Compound  Method  Result
Σ19(331) grain boundary in Rh with N at interstitial site 1  HSE06 (our DFT code, on a learned potential's structure, coarse mesh)  segregation energy per defect -1.07 eV; boundary energy 0.35 J/m²
(10-11) grain boundary in Ru with O at interstitial site 1, in a 2-fold supercell  r2SCAN (our DFT code, on a learned potential's structure, grain ang: 16, mesh ang: 32, relaxed ang: 10)  segregation energy per defect -0.77 eV
Σ11(113) molybdenum grain boundary containing an interstitial oxygen impurity at site 2  DFT (r2SCAN)  segregation energy per defect -1.95 eV; boundary energy 1.09 J/m²; excess volume 0.413 Å
(11-21) grain boundary in ruthenium with sulfur atoms filling interstices 1 and 2 and replacing the host atoms at the open and crowded sites  r2SCAN (VASP, on a learned potential's structure, cutoff ev: 450, mesh ang: 32, semicore: True)  segregation energy per defect -1.93 eV
Cu Σ5(210) GB (structure 2) co-doped with C (interstitial site 2) and O (loose substitutional site)  r2SCAN (our DFT code, on a learned potential's structure, coarse mesh)  segregation energy per defect -0.87 eV; boundary energy 0.11 J/m²
a Σ3 twist (110) grain boundary in W with O for its tight atom  DFT (r2SCAN)  segregation energy per defect -1.49 eV; boundary energy -0.26 J/m²; excess volume 0.699 Å; specific resistance 1.720 fΩ m²
Σ7(123) tungsten grain boundary containing an interstitial hydrogen impurity at site 2  HSE06 (VASP, on a learned potential's structure, mesh ang: 19)  segregation energy per defect -0.9 eV; boundary energy 1.98 J/m²
(10-11) Ru GB with C solute in interstitial void 1  DFT (r2SCAN)  segregation energy per defect -0.66 eV; boundary energy -0.24 J/m²; excess volume 0.464 Å; specific resistance 0.668 fΩ m²
Ru (20-21) grain boundary with interstitial P at site 1 and substitutional O at the loose site  DFT (r2SCAN)  segregation energy per defect -1.53 eV; boundary energy -1.03 J/m²; excess volume 0.885 Å
Σ5(210) CSL boundary in Cu decorated with C at interstice no. 1  r2SCAN (our DFT code, on a learned potential's structure, grain ang: 15, mesh ang: 56)  segregation energy per defect -0.78 eV
Cl-doped Ir Σ9(221) grain boundary (Cl replacing Ir at the open site and at the tight site)  r2SCAN (VASP, on a learned potential's structure, mesh ang: 32)  segregation energy per defect -3.14 eV
second variant of the Σ3(111) grain boundary in tungsten with the compressed atom removed  r2SCAN (our DFT code, on a learned potential's structure, coarse mesh)  segregation energy per defect -4.28 eV
S-doped Rh Σ11(113) grain boundary (substitution at the loose site)  LDA (VASP, on a learned potential's structure, mesh ang: 32)  segregation energy per defect -0.91 eV; boundary energy -0.67 J/m²
a Σ11(332) grain boundary in Mo with S in hole 2  HSE06 (our DFT code, on a learned potential's structure, mesh ang: 32)  segregation energy per defect -2.83 eV
Σ27(115) grain boundary in Ir (structure 2) with H substituted at the tight site  r2SCAN (our DFT code, on a learned potential's structure, mesh ang: 32)  segregation energy per defect -0.62 eV; boundary energy 1.35 J/m²
Σ27(115) grain boundary in Cu with O at interstitial site 2 and substitutional S at the loose site  r2SCAN (VASP, on a learned potential's structure, cutoff ev: 450, mesh ang: 32)  segregation energy per defect -0.37 eV